DFT results

MgHf2CoIr2Al2 (space group P-4m2, tetragonal) by r²SCAN => plasma frequency 2.68 eV, square root of the mean-square Fermi velocity 3.42 ×10⁵ m/s, ρλ 25.0 ×10⁻¹⁶ Ω m², smallest intraband plasma frequency 2.55 eV, plasma frequency along the direction where it is highest 2.74 eV, ρ_0λ along the best axis 23.2 ×10⁻¹⁶ Ω m²
CaLa2Co2 (space group Cmmm, orthorhombic) by r²SCAN => plasma frequency 1.54 eV, square root of the mean-square Fermi velocity 2.04 ×10⁵ m/s, ρλ 47.7 ×10⁻¹⁶ Ω m², smallest intraband plasma frequency 1.09 eV, plasma frequency along the direction where it is highest 1.76 eV, ρ_0λ along the best axis 38.2 ×10⁻¹⁶ Ω m²
Ta3NbGa2C2 (space group P3m1) by r²SCAN => plasma frequency 4.81 eV, square root of the mean-square Fermi velocity 5.77 ×10⁵ m/s, ρλ 13.5 ×10⁻¹⁶ Ω m², smallest intraband plasma frequency 2.74 eV, plasma frequency along the direction where it is highest 5.56 eV, ρ_0λ along the best axis 10.4 ×10⁻¹⁶ Ω m²
SmMgPd (space group P-62m) by r²SCAN => plasma frequency 3.23 eV, square root of the mean-square Fermi velocity 3.38 ×10⁵ m/s, ρλ 17.6 ×10⁻¹⁶ Ω m², smallest intraband plasma frequency 2.87 eV, plasma frequency along the direction where it is highest 3.84 eV, ρ_0λ along the best axis 12.6 ×10⁻¹⁶ Ω m²
ordered Cu3Ge0.25Si0.75 (space group P4/mmm, tetragonal) by r²SCAN => plasma frequency 7.66 eV, square root of the mean-square Fermi velocity 9.76 ×10⁵ m/s, ρλ 8.51 ×10⁻¹⁶ Ω m², smallest intraband plasma frequency 7.61 eV, plasma frequency along the direction where it is highest 7.68 eV, ρ_0λ along the best axis 8.32 ×10⁻¹⁶ Ω m²
Ca2Ni3PdSn4 (space group P-4m2, tetragonal) by r²SCAN => plasma frequency 4.72 eV, square root of the mean-square Fermi velocity 5.96 ×10⁵ m/s, ρλ 13.5 ×10⁻¹⁶ Ω m², smallest intraband plasma frequency 3.61 eV, plasma frequency along the direction where it is highest 5.19 eV, ρ_0λ along the best axis 10.7 ×10⁻¹⁶ Ω m²
MgFe2Pd8 (space group C2/m, monoclinic) by r²SCAN => plasma frequency 3.84 eV, square root of the mean-square Fermi velocity 3.99 ×10⁵ m/s, ρλ 17.9 ×10⁻¹⁶ Ω m², smallest intraband plasma frequency 3.50 eV, plasma frequency along the direction where it is highest 4.32 eV, ρ_0λ along the best axis 16.1 ×10⁻¹⁶ Ω m²
Co3Ga (space group Pmmn, orthorhombic) by r²SCAN => plasma frequency 5.83 eV, square root of the mean-square Fermi velocity 4.70 ×10⁵ m/s, ρλ 9.65 ×10⁻¹⁶ Ω m², smallest intraband plasma frequency 5.47 eV, plasma frequency along the direction where it is highest 6.50 eV, ρ_0λ along the best axis 8.10 ×10⁻¹⁶ Ω m²
Ti3Co2Ni (space group P-3m1, trigonal) by r²SCAN => plasma frequency 3.33 eV, square root of the mean-square Fermi velocity 2.92 ×10⁵ m/s, ρλ 14.0 ×10⁻¹⁶ Ω m², smallest intraband plasma frequency 3.29 eV, plasma frequency along the direction where it is highest 3.41 eV, ρ_0λ along the best axis 13.1 ×10⁻¹⁶ Ω m²
Ag3BiO4 (space group P-43n, cubic) by r²SCAN => plasma frequency 2.08 eV, square root of the mean-square Fermi velocity 2.21 ×10⁵ m/s, ρλ 28.2 ×10⁻¹⁶ Ω m²
Hf3GeC (space group Cmcm) by r²SCAN => plasma frequency 4.05 eV, square root of the mean-square Fermi velocity 4.86 ×10⁵ m/s, ρλ 15.2 ×10⁻¹⁶ Ω m², smallest intraband plasma frequency 3.22 eV, plasma frequency along the direction where it is highest 5.31 eV, ρ_0λ along the best axis 8.96 ×10⁻¹⁶ Ω m²
Au2AlSn (space group R-3m, rhombohedral) by r²SCAN => plasma frequency 7.48 eV, square root of the mean-square Fermi velocity 11.3 ×10⁵ m/s, ρλ 10.2 ×10⁻¹⁶ Ω m², smallest intraband plasma frequency 7.45 eV, plasma frequency along the direction where it is highest 7.53 eV, ρ_0λ along the best axis 9.96 ×10⁻¹⁶ Ω m²
Ba4Mg3In2 (space group C2/m, monoclinic) by r²SCAN => plasma frequency 1.93 eV, square root of the mean-square Fermi velocity 3.06 ×10⁵ m/s, ρλ 44.2 ×10⁻¹⁶ Ω m², smallest intraband plasma frequency 1.41 eV, plasma frequency along the direction where it is highest 2.41 eV, ρ_0λ along the best axis 30.6 ×10⁻¹⁶ Ω m²
TaGa2Al (space group I4/mmm) by r²SCAN => plasma frequency 2.10 eV, square root of the mean-square Fermi velocity 4.14 ×10⁵ m/s, ρλ 50.7 ×10⁻¹⁶ Ω m², smallest intraband plasma frequency 1.73 eV, plasma frequency along the direction where it is highest 2.68 eV, ρ_0λ along the best axis 31.4 ×10⁻¹⁶ Ω m²
Y2AgGa2 (space group C2/m) by r²SCAN => plasma frequency 2.69 eV, square root of the mean-square Fermi velocity 3.71 ×10⁵ m/s, ρλ 27.2 ×10⁻¹⁶ Ω m², smallest intraband plasma frequency 1.95 eV, plasma frequency along the direction where it is highest 3.23 eV, ρ_0λ along the best axis 20.3 ×10⁻¹⁶ Ω m²
La2Pd4In5 (space group Fmmm, orthorhombic) by r²SCAN => plasma frequency 3.51 eV, square root of the mean-square Fermi velocity 5.50 ×10⁵ m/s, ρλ 23.2 ×10⁻¹⁶ Ω m², smallest intraband plasma frequency 2.63 eV, plasma frequency along the direction where it is highest 3.97 eV, ρ_0λ along the best axis 19.1 ×10⁻¹⁶ Ω m²
ZrTa3 (space group Cmmm, orthorhombic) by r²SCAN => plasma frequency 6.39 eV, square root of the mean-square Fermi velocity 4.66 ×10⁵ m/s, ρλ 6.06 ×10⁻¹⁶ Ω m², smallest intraband plasma frequency 5.28 eV, plasma frequency along the direction where it is highest 7.65 eV, ρ_0λ along the best axis 4.21 ×10⁻¹⁶ Ω m²
Cu2PtSi (space group Immm, orthorhombic) by r²SCAN => plasma frequency 6.83 eV, square root of the mean-square Fermi velocity 9.25 ×10⁵ m/s, ρλ 10.2 ×10⁻¹⁶ Ω m², smallest intraband plasma frequency 4.90 eV, plasma frequency along the direction where it is highest 7.71 eV, ρ_0λ along the best axis 8.25 ×10⁻¹⁶ Ω m²
Na2PaI8 (space group C2/m, monoclinic) by r2SCAN+rVV10 => plasma frequency 2.02 eV, square root of the mean-square Fermi velocity 11.9 ×10⁵ m/s, ρλ 142 ×10⁻¹⁶ Ω m², smallest intraband plasma frequency 0.00 eV, plasma frequency along the direction where it is highest 3.50 eV, ρ_0λ along the best axis 47.4 ×10⁻¹⁶ Ω m²
CaPdAl2 (space group Cmcm, orthorhombic) by r²SCAN => plasma frequency 5.03 eV, square root of the mean-square Fermi velocity 6.98 ×10⁵ m/s, ρλ 14.3 ×10⁻¹⁶ Ω m², smallest intraband plasma frequency 4.05 eV, plasma frequency along the direction where it is highest 5.80 eV, ρ_0λ along the best axis 11.4 ×10⁻¹⁶ Ω m²
SrIrPd2Ga4 (space group R-3m, rhombohedral) by r²SCAN => plasma frequency 4.60 eV, square root of the mean-square Fermi velocity 5.60 ×10⁵ m/s, ρλ 14.9 ×10⁻¹⁶ Ω m², smallest intraband plasma frequency 2.71 eV, plasma frequency along the direction where it is highest 5.30 eV, ρ_0λ along the best axis 12.0 ×10⁻¹⁶ Ω m²
HfCrGe (space group Pnma, orthorhombic) by r²SCAN => plasma frequency 2.81 eV, square root of the mean-square Fermi velocity 2.99 ×10⁵ m/s, ρλ 20.4 ×10⁻¹⁶ Ω m², smallest intraband plasma frequency 1.42 eV, plasma frequency along the direction where it is highest 4.43 eV, ρ_0λ along the best axis 8.74 ×10⁻¹⁶ Ω m²
Y6IrS5 (space group C2/m, monoclinic) by r²SCAN => plasma frequency 2.26 eV, square root of the mean-square Fermi velocity 2.63 ×10⁵ m/s, ρλ 26.8 ×10⁻¹⁶ Ω m², smallest intraband plasma frequency 1.98 eV, plasma frequency along the direction where it is highest 2.40 eV, ρ_0λ along the best axis 23.6 ×10⁻¹⁶ Ω m²
WRh2Cu (space group Pmmn, orthorhombic) by r²SCAN => plasma frequency 4.41 eV, square root of the mean-square Fermi velocity 4.98 ×10⁵ m/s, ρλ 13.3 ×10⁻¹⁶ Ω m², smallest intraband plasma frequency 3.23 eV, plasma frequency along the direction where it is highest 5.10 eV, ρ_0λ along the best axis 9.95 ×10⁻¹⁶ Ω m²
Sr4PtAg3 (space group Pmm2, orthorhombic) by r²SCAN => plasma frequency 3.76 eV, square root of the mean-square Fermi velocity 5.77 ×10⁵ m/s, ρλ 21.3 ×10⁻¹⁶ Ω m², smallest intraband plasma frequency 2.93 eV, plasma frequency along the direction where it is highest 4.65 eV, ρ_0λ along the best axis 14.5 ×10⁻¹⁶ Ω m²
Ir3Ge7 (space group Im-3m, cubic) by r²SCAN => plasma frequency 1.21 eV, square root of the mean-square Fermi velocity 3.79 ×10⁵ m/s, ρλ 135 ×10⁻¹⁶ Ω m²
V2Pd6Pt (space group C2/m, monoclinic) by r²SCAN => plasma frequency 2.61 eV, square root of the mean-square Fermi velocity 2.10 ×10⁵ m/s, ρλ 16.8 ×10⁻¹⁶ Ω m², smallest intraband plasma frequency 2.40 eV, plasma frequency along the direction where it is highest 2.77 eV, ρ_0λ along the best axis 15.2 ×10⁻¹⁶ Ω m²
Ca2CoGa3 (space group P63/mmc) by r²SCAN => plasma frequency 2.71 eV, square root of the mean-square Fermi velocity 3.59 ×10⁵ m/s, ρλ 26.4 ×10⁻¹⁶ Ω m², smallest intraband plasma frequency 2.39 eV, plasma frequency along the direction where it is highest 2.86 eV, ρ_0λ along the best axis 24.5 ×10⁻¹⁶ Ω m²
Ni2AuAl (space group P4/mmm, tetragonal) by r²SCAN => plasma frequency 5.40 eV, square root of the mean-square Fermi velocity 5.32 ×10⁵ m/s, ρλ 9.51 ×10⁻¹⁶ Ω m², smallest intraband plasma frequency 5.38 eV, plasma frequency along the direction where it is highest 5.42 eV, ρ_0λ along the best axis 9.35 ×10⁻¹⁶ Ω m²
Sr2CaPt7Si2 (space group R-3m, rhombohedral) by r²SCAN => plasma frequency 4.51 eV, square root of the mean-square Fermi velocity 6.80 ×10⁵ m/s, ρλ 17.2 ×10⁻¹⁶ Ω m², smallest intraband plasma frequency 3.49 eV, plasma frequency along the direction where it is highest 6.06 eV, ρ_0λ along the best axis 10.2 ×10⁻¹⁶ Ω m²
Ca2Pd3CuSb4 (space group P-4m2) by r²SCAN => plasma frequency 4.03 eV, square root of the mean-square Fermi velocity 6.38 ×10⁵ m/s, ρλ 20.5 ×10⁻¹⁶ Ω m², smallest intraband plasma frequency 3.53 eV, plasma frequency along the direction where it is highest 4.25 eV, ρ_0λ along the best axis 18.2 ×10⁻¹⁶ Ω m²
SnSbTe4 (space group C2/m) by r2SCAN+rVV10 => plasma frequency 5.60 eV, square root of the mean-square Fermi velocity 8.61 ×10⁵ m/s, ρλ 14.2 ×10⁻¹⁶ Ω m², smallest intraband plasma frequency 2.51 eV, plasma frequency along the direction where it is highest 6.84 eV, ρ_0λ along the best axis 9.99 ×10⁻¹⁶ Ω m²